First-principles data

## Cu2Al3 (P-3m1, trigonal), Al-site Zn (Zn_Al) (6-fold site), 1/18 substitution
PET-OMAD-S (machine-learned potential) results
substitution energy: -0.13 eV

## Y3Sc2In2N7 (R3m, rhombohedral), Y-site Ca (Ca_Y) (site 1 of 3), 1/9 substitution
MACE-MPA-0 (machine-learned potential) results
substitution energy: 1.20 eV

## antiperovskite Rb3AuO (Pm-3m), Cd substituting for Au, 1 in 7
r²SCAN+D3(BJ)-ATM results
remark: doubtful: it includes the strain energy of another functional's geometry
substitution energy: 1.27 eV

## Rb2MgMnF6 (P4/mmm, tetragonal), Mg-site Ag (Ag_Mg), 1/4 substitution
rMS-RPBEl results
remark: not the ground state; doubtful: it includes the strain energy of another functional's geometry
substitution energy: 6.00 eV

## fischesserite Ag3AuSe2, Se-site P (P_Se), 1/8 substitution
LAK results
remark: doubtful: it includes the strain energy of another functional's geometry
substitution energy: 1.23 eV

## SiO2 (P6322, hexagonal), Si-site Zn (Zn_Si), 1/12 substitution
DFT-HSE06 results
substitution energy: 10.29 eV

## Mg3Rh2PdIn3 (P-62m), Cu substituting for Rh, 1 in 6
DFT-r2SCAN results
substitution energy: 1.12 eV

## Ti4Co7Ge3Si3 (R3m, rhombohedral), Co-site Au (Au_Co) (12-fold site), 1/14 substitution
DFT-PBEsol results
substitution energy: 1.79 eV

## Ti7CuAl6 (P2/m, monoclinic), Ti-site Mg (Mg_Ti) (site 2 of 4), 1/14 substitution
PET-OMat-S (machine-learned potential) results
substitution energy: 0.86 eV

## Ca6Sn2NF (I4/mmm, tetragonal), Sn-site Ge (Ge_Sn), 1/6 substitution
DFT-HSE06 results
substitution energy: 0.54 eV

## Co2AlSi2 (P-3m1, trigonal), Al-site Ge (Ge_Al), 1/9 substitution
DFT-PBEsol results
substitution energy: 0.73 eV

## Zr5Mo (P4/mmm, tetragonal), Zr-site Ta (Ta_Zr) (next to 4 Mo and 9 Zr), 1/20 substitution
SG4 results
remark: doubtful: it includes the strain energy of another functional's geometry
substitution energy: -0.09 eV

## NbRhNi4 (F-43m, cubic), Nb-site Ta (Ta_Nb), 1/4 substitution
DFT-PBEsol results
substitution energy: -0.19 eV

## Ti2Te3 (R-3, rhombohedral), Te-site As (As_Te), 1/18 substitution
DFT-PBEsol results
substitution energy: 0.23 eV

## Ca2Al3Si4 (P21, monoclinic), Ca-site Na (Na_Ca) (site 1 of 2), 1/8 substitution
DFT-HSE06 results
substitution energy: 1.05 eV

## Sc2Ir (Fd-3m, cubic), Ir-site Co (Co_Ir), 1/8 substitution
TM results
remark: doubtful: it includes the strain energy of another functional's geometry
substitution energy: 1.53 eV